BaIn4 in I4/mmm was studied in r2SCAN, where its share of sunlight that a flat surface absorbs equals 37 %, its plasmonic quality −ε1/ε2 at 300 nm equals 1.13, its reflectance at 300 nm equals 65 %, its transmittance of daylight through a film 10 nm thick equals 16 %, its contrast of the reflectance between polarisations at 300 nm equals 3 points and its ratio of the second-greatest to the greatest of the three principal plasma energies equals 1.
Hf4C3F2 in P-3m1 was studied in r2SCAN+rVV10, where its share of sunlight that a flat surface absorbs equals 50 %, its plasmonic quality −ε1/ε2 at 633 nm equals 0.44, its reflectance at 633 nm equals 44 %, its transmittance of daylight through a film 10 nm thick equals 63 % and its contrast of the reflectance between polarisations at 633 nm equals 23 points.
Within r2SCAN, TiIr2Zn in Fm-3m is found to have a density of 14.70 g/cm³, an energy above competing phases of -113 meV/atom, a cohesive energy of 5.88 eV/atom and a states at Fermi level of 0.08 per eV per atom.
Within r2SCAN, Pd2GaSb in Pmn21 is found to have a formation energy of -0.32 eV per atom.